Simulation summary

1. TaCoSi [Cmcm]: r2SCAN density of states within about 0.2 eV of the Fermi level 0.540 states/eV per atom, Drude plasma energy (mean over directions) 4.036 eV, resistivity times mean free path, ρλ (mean over directions) 12.19 10⁻¹⁶ Ω m²
2. TiRhCu2Al8 [P422]: r2SCAN energy of formation -0.23 eV per atom
3. CdMnP [P4/nmm]: LDA net moment 0.00 μB per atom
4. MgCd4S3Te2 [R3m]: LDA volume 27.7 Å³ per atom